First-principles data

Calculations on a Ga atom (neighbours O at 1.84, 1.85, 1.88 and 1.88 Å; nearest metal Ga at 2.97 Å; 4.73 Å from the defect) at an O vacancy (charge +1; the missing O was bonded to 2 Ga and 1 Zn; nearest metals Ga at 1.9 Å, Ga at 2.0 Å, Zn at 2.5 Å, Ga at 3.0 Å and Ga at 3.2 Å) in amorphous gallium-zinc oxide (5:1 Ga:Zn) with HSE06 on r2SCAN geometries (remark: a learned potential made the glass; this form is never the stable one in HSE06) yield a s-channel spin population in the atom's projector augmented-wave sphere of 0.003 electrons, a p contribution to the atom's net spin in its projector augmented-wave (PAW) sphere of 0.004 electrons and a d contribution to the atomic spin moment inside the PAW sphere of 0.001 electrons.
Calculations on gaseous SnClBr3 (name: tribromochlorotin) with ωB97M-V without VV10//ωB97X-D3(BJ) yield an electric dipole moment of 0.47 D.
Calculations on the etch step (*Ge)3GeH + HCl(g) → (*Ge)2GeHCl + *GeH (HCl breaking the Ge-Ge back bond) on Ge(111), with one H on each top Ge atom (1.25 nm² cell) with r2SCAN+rVV10 (remark: not checked against measurements) yield a reactant adsorption energy (negative if bound) of -0.14 eV and an energy of reaction (infinitely separated reactants to product) of 0.35 eV.
With B2GP-PLYP-D3(BJ)//ωB97X-D3(BJ), we obtain for gaseous MgF2 (name: magnesium difluoride) (remark: not checked against measurements) an IE_ad of 12.87 eV, an E(neutral) − E(anion) with both at the neutral equilibrium geometry of 0.35 eV, an adiabatic electron affinity of 0.72 eV and a VDE (anion) of 1.36 eV.
Calculations on H bound to the N vacancy in NTi2 [P42/mnm] (hydrogen with 6 Ti in its first coordination shell) with r2SCAN meta-GGA yield a net Bader charge of hydrogen of -0.82 e and a H Bader volume of 6.2 Å^3.
With transition-state theory on rev-vdW-DF2//r2SCAN+rVV10, we obtain for the ligand transfer F* + Hacac → acac* + HF, which hands acac to a top Al atom (originally bonded to 6 F) on 6-coordinate surface site on α-AlF3(01-12) (simulation cell with a 1.92 nm² cross-section parallel to the surface) (remark: r2SCAN+rVV10 missed its lab check on barriers; a lower path may exist; the barrier may be largely the molecule's release from another site) a base-10 logarithm of the forward rate constant in s⁻¹ at 150 °C, with the adsorbed state as the initial state of -11.5, a base-10 logarithm of the forward rate constant in s⁻¹ at 250 °C, with the adsorbed state as the initial state of -6.8 and a base-10 logarithm of the forward rate constant in s⁻¹ at 350 °C, with the adsorbed state as the initial state of -3.7.
With ωB97M-V//ωB97X-D3(BJ), we obtain for the gas-phase dissociative electron attachment e⁻ + Co(CO)2(NO) → Co(CO)2 + NO⁻ (remark: not checked against measurements; the double hybrid and the other functionals disagree; spin-contaminated) a 0 K thermochemical threshold energy of 1.40 eV.
With LAK on r2SCAN geometries, we obtain for an O atom (bonded to 3 In and 1 Zn; 2.91 Å from the defect) at an O vacancy (charge 0; the missing O was bonded to 3 In and 1 Zn; nearest metals In at 1.8 Å, Zn at 2.4 Å, In at 2.6 Å, In at 2.7 Å and In at 3.0 Å) in amorphous In-Zn oxide (In:Zn = 5:1) (remark: such values missed their lab check; a learned potential made the glass; it may ionize in a larger cell) an oxygen-17 quadrupolar coupling C_Q of 1.28 MHz.
Calculations on one N2 molecule in SiO2 in the amorphous state (at one supercell's bottleneck, ringed by 9 Si and 9 O atoms and centred 2.23 Å from the nearest atom of the empty host, with a closest N–O contact of 2.60 Å) with r2SCAN+rVV10 (remark: a learned potential made the glass) yield a length of the diffusive jump over the energy barrier of 6.2 Å, a maximum displacement of any glass atom between the initial and final states of the hop of 0.3 Å, a hopping barrier for that one jump from its shallower minimum, using coarser settings of 0.91 eV and a barrier height of that single hop above the lower of its two minima, at coarser numerical settings of 1.19 eV.
Calculations on the gas-phase dissociative ionization e⁻ + SiH3(OPh) → SiH3 + OPh⁺ + 2 e⁻ with B2GP-PLYP-D3(BJ)//ωB97X-D3(BJ) (remark: not checked against measurements) yield a 0 K thermochemical threshold energy of 12.50 eV.
Calculations on monoclinic (P21/c) HfO2 with V on 3.12% of the cation sites and N on 1.56% of the anion sites (stress-free, one quasi-random Hf31VO63N cell) with r2SCAN+rVV10 (remark: not checked against measurements) yield a total energy relative to the ferroelectric orthorhombic phase (Pca21) of -45.1 meV per formula unit.
With ωB97M-V/C-PCM//B3LYP-D4 with no outer waters and a literature proton hydration energy, we obtain for H⁺ release from aqueous [In(OH)2(H2O)4]⁺ to form dissolved [In(OH)3(H2O)3] (remark: the same calculation in ωB97M-V/SMD missed its lab check) a pKa value at 25 °C of 4.3.